clean (0001) surface of ruthenium, reaction Ru(acac)3 → C15H20O6Ru* + H* (by C-H scission; Ru(acac)3 = tris(acetylacetonato)ruthenium) at a full inhibitor layer of bis(dimethylamino)dimethylsilane (bound by SiMe2(NMe2)2 → SiC6H17N2* + ½ H2; 1.9 per nm²), less one molecule per cell,, cell footprint 1.57 nm², gas pressure set to 10 Pa by transition-state theory on optB88-vdW//r2SCAN+rVV10 (remark: not checked against measurements; from a constrained structure, not a true saddle; the top may be a constrained point on the way into the layer; with estimated vibrations) → Arrhenius activation energy for reaction from the adsorbed state (250 °C) 1.00 eV, log10 of the rate constant from the adsorbed state in s⁻¹ at 250 °C 2.5, log10 of the rate constant of the reverse reaction in s⁻¹ at 250 °C -1.6, log10 of the fraction of impinging molecules that react at 250 °C -3.2